DFT results

beta-cobalt aluminide, +3% biaxial strain in the (111) plane, other dimensions held; HSE06; frequency of the lowest Γ-point optical mode (negative values denote imaginary frequencies) 290.6 cm-1
zincblende Si0.5Ge0.5 (space group F-43m, cubic), +3.6% uniaxial strain along [001], other dimensions held; PET-OMAD-S (machine-learned potential); frequency of the lowest Γ-point optical mode (negative values denote imaginary frequencies) 386.9 cm-1